* YAgS2 (P3m1), (11-20) surface, 6.0 Å film: hybrid DFT (HSE06) mean distance to the nearest neighbour 2.486 Å, distance between the film's outermost nuclei 4.244 Å, shortest distance between two atoms 2.368 Å
* NaInSe₂ (112̄0) (R3̄m), slab thickness = 4.0 Å: DFT (r2SCAN) mean distance to the nearest neighbour 2.676 Å, distance between the film's outermost nuclei 2.465 Å, shortest distance between two atoms 2.601 Å
* PtAg₃ (010) (C2/m), slab thickness = 5.7 Å: DFT (r2SCAN) mean distance to the nearest neighbour 2.735 Å, distance between the film's outermost nuclei 4.258 Å, shortest distance between two atoms 2.653 Å
* LaPt (110) (Fm3̄m), slab thickness = 12.6 Å: DFT (r2SCAN) mean distance to the nearest neighbour 2.906 Å, distance between the film's outermost nuclei 10.64 Å, shortest distance between two atoms 2.854 Å
* URhIn (101̄0) (P6̄2m), slab thickness = 12.3 Å: DFT (PBEsol) mean distance to the nearest neighbour 2.735 Å, distance between the film's outermost nuclei 10.71 Å, shortest distance between two atoms 2.662 Å
* Ca2RhIn3 (P63/mmc), (10-10) surface, 10.2 Å film: DFT (r2SCAN) mean distance to the nearest neighbour 2.960 Å, distance between the film's outermost nuclei 8.778 Å, shortest distance between two atoms 2.778 Å
* ScInAl₂N₄ (112̄0) (P3m1), slab thickness = 8.3 Å: DFT (r2SCAN) mean distance to the nearest neighbour 1.907 Å, distance between the film's outermost nuclei 7.031 Å, shortest distance between two atoms 1.791 Å
* Ag₂Al₂SSe₃ (100) (C2), slab thickness = 5.4 Å: hybrid DFT (HSE06) mean distance to the nearest neighbour 2.315 Å, distance between the film's outermost nuclei 6.030 Å, shortest distance between two atoms 2.240 Å
* Mg5Sn2 (Ibam), (010) surface, 14.1 Å film: DFT (r2SCAN) mean distance to the nearest neighbour 2.945 Å, distance between the film's outermost nuclei 13.41 Å, shortest distance between two atoms 2.912 Å
* Pt₃Te₈ (0001) (R3̄), slab thickness = 10.8 Å: DFT (r2SCAN) mean distance to the nearest neighbour 2.641 Å, distance between the film's outermost nuclei 9.075 Å, shortest distance between two atoms 2.590 Å
* Co3Pt4Ni (I4/mmm), (100) surface, 9.4 Å film: DFT (r2SCAN) mean distance to the nearest neighbour 2.600 Å, distance between the film's outermost nuclei 7.622 Å, shortest distance between two atoms 2.544 Å
* Cs2RuCl6 (Fm-3m), (110) surface, 14.3 Å film: DFT (r2SCAN) mean distance to the nearest neighbour 2.616 Å, distance between the film's outermost nuclei 14.15 Å, shortest distance between two atoms 2.313 Å
* HfPdSi (010) (P2₁/m), slab thickness = 7.8 Å: DFT (r2SCAN) mean distance to the nearest neighbour 2.535 Å, distance between the film's outermost nuclei 6.121 Å, shortest distance between two atoms 2.419 Å
* Sc₂CoSi₂ (010) (C2/m), slab thickness = 5.9 Å: DFT (r2SCAN) mean distance to the nearest neighbour 2.432 Å, distance between the film's outermost nuclei 4.124 Å, shortest distance between two atoms 2.139 Å
* B5P2AsSb2 (C2), (100) surface, 3.8 Å film: DFT (r2SCAN) mean distance to the nearest neighbour 1.903 Å, distance between the film's outermost nuclei 3.624 Å, shortest distance between two atoms 1.552 Å
* BaAuO₂ (110) (C2/m), slab thickness = 20.6 Å: DFT (r2SCAN) mean distance to the nearest neighbour 2.156 Å, distance between the film's outermost nuclei 19.71 Å, shortest distance between two atoms 1.929 Å
* CaCoF4 (I41/a), (001) surface, 8.2 Å film: hybrid DFT (HSE06) mean distance to the nearest neighbour 1.991 Å, distance between the film's outermost nuclei 7.411 Å, shortest distance between two atoms 1.918 Å
* Sr₂Ir₂CuSi₃ (010) (Amm2), slab thickness = 4.2 Å: DFT (r2SCAN) mean distance to the nearest neighbour 2.521 Å, distance between the film's outermost nuclei 3.630 Å, shortest distance between two atoms 2.334 Å
* Rh₄CoGa₅ (110) (P4/mmm), slab thickness = 6.3 Å: DFT (PBEsol) mean distance to the nearest neighbour 2.514 Å, distance between the film's outermost nuclei 4.441 Å, shortest distance between two atoms 2.369 Å
* In3Ga2PAs4 (Cm), (010) surface, 8.3 Å film: hybrid DFT (HSE06) mean distance to the nearest neighbour 2.468 Å, distance between the film's outermost nuclei 6.959 Å, shortest distance between two atoms 2.331 Å
* Y₄InSe₃ (100) (I4/mmm), slab thickness = 8.7 Å: DFT (r2SCAN) mean distance to the nearest neighbour 2.872 Å, distance between the film's outermost nuclei 6.349 Å, shortest distance between two atoms 2.766 Å
* MnRhCl6 (C2), sheet, 1 layer: r²SCAN+rVV10 mean distance to the nearest neighbour 2.322 Å, height between the outermost atoms 2.822 Å, lattice constant a 6.052 Å, lattice constant b 10.24 Å
* TlCdBr3 (Pnma), (010) surface, 6.1 Å film: DFT (PBEsol) mean distance to the nearest neighbour 2.696 Å, distance between the film's outermost nuclei 6.734 Å, shortest distance between two atoms 2.513 Å
* BeCu₂I₄ (101) (I4̄2m), slab thickness = 15.8 Å: hybrid DFT (HSE06) mean distance to the nearest neighbour 2.464 Å, distance between the film's outermost nuclei 14.70 Å, shortest distance between two atoms 2.370 Å
* Nb₂IrPd, (110)-oriented slab, ~8 Å thick, outermost Nb replaced by Ta: DFT (PBEsol) mean distance to the nearest neighbour 2.679 Å, height between the outermost atoms 5.951 Å, distance from a replaced site to the nearest atom of the rest of the film 2.604 Å
* Sc₂Zr₂Ag (110) (I4/mmm), slab thickness = 9.0 Å: DFT (r2SCAN) mean distance to the nearest neighbour 2.943 Å, distance between the film's outermost nuclei 6.813 Å, shortest distance between two atoms 2.870 Å
* Ti₆RhNi₅ (100) (C2/m), slab thickness = 6.4 Å: DFT (PBEsol) mean distance to the nearest neighbour 2.501 Å, distance between the film's outermost nuclei 4.381 Å, shortest distance between two atoms 2.403 Å
* CsRbAuP (010) (Ama2), slab thickness = 7.6 Å: DFT (r2SCAN) mean distance to the nearest neighbour 2.855 Å, distance between the film's outermost nuclei 7.995 Å, shortest distance between two atoms 2.354 Å
* La3Bi2Se, (10-10) film, about 12 Å thick (on the ordered crystal's own axes), with As for the outermost Bi: DFT (PBEsol) mean distance to the nearest neighbour 2.969 Å, height between the outermost atoms 9.748 Å, distance from a replaced site to the nearest atom of the rest of the film 2.834 Å
* CuCdAlS₃ (010) (Cm), slab thickness = 5.7 Å: hybrid DFT (HSE06) mean distance to the nearest neighbour 2.264 Å, distance between the film's outermost nuclei 4.305 Å, shortest distance between two atoms 2.156 Å
* MgZnO₂ (100) (Pna2₁), slab thickness = 11.3 Å: DFT (r2SCAN) mean distance to the nearest neighbour 1.920 Å, distance between the film's outermost nuclei 9.344 Å, shortest distance between two atoms 1.854 Å
* W3Al8, (100) film, about 13 Å thick ({320} on the underlying tetragonal axes), with Ti for the outermost Al: DFT (PBEsol) mean distance to the nearest neighbour 2.643 Å, height between the outermost atoms 12.92 Å, distance from a replaced site to the nearest atom of the rest of the film 2.672 Å